| crystal | space group | theory | theoretical E$_{g}$ [eV] |
|---|---|---|---|
| TaTiW2 | Fm-3m | HSE06 hybrid DFT | 0.00 |